Calculations on Mn4WNb3 (Pmmm) with r²SCAN yield an imaginary part of the dielectric constant due to interband transitions at 0.5 eV of 17, an imaginary part of the dielectric constant due to interband transitions at 0.75 eV of 17, an imaginary part of the dielectric constant due to interband transitions at 1 eV of 23, an imaginary part of the dielectric constant due to interband transitions at 1.25 eV of 28, an imaginary part of the dielectric constant due to interband transitions at 1.5 eV of 36 and an imaginary part of the dielectric constant due to interband transitions at 2 eV of 48.
Calculations on Tl3NaSb2Te6 (C2/m) with r2SCAN+rVV10 yield a density of states at the Fermi level of 0.44 per eV per atom.
Calculations on La2GeS (I4_1/amd) with r2SCAN+rVV10 yield a modulus of the germanium nuclear quadrupole coupling e²Qq/h of 11.6 MHz, a highest Ge NQR frequency of 1.93 MHz, a main component Vzz of the EFG tensor at S of 0.38 ×10²¹ V/m², a ηQ(S) of 0.00, a modulus of the sulfur nuclear quadrupole coupling e²Qq/h of 0.637 MHz and a highest S NQR frequency of 0.318 MHz.
Calculations on C14H9BrN2O2 (P2_1) with r2SCAN+SOC yield a r2SCAN+SOC band gap of 3.08 eV.